## tetragonal La₂Lu₂In₂O in I4/mmm
HSE06 results
computed electronic band gap: 0.00 eV